Q: What does HISS give for the Si vacancy plus 3 H near the interface of SiO$_2$ on Si$_{0.75}$Ge$_{0.25}$(001) pseudomorphic to Si (distance from interface 1 into the Si$_{0.75}$Ge$_{0.25}$: 3.5 Å) (remark: one site in one model; one charge is only metastable; the same calculation in HSE06 missed its lab check)?
A: The trap energy E$_T$ − E$_V$ for the +1/0 transition, with respect to the Si$_{0.75}$Ge$_{0.25}$ valence band is -0.11 eV.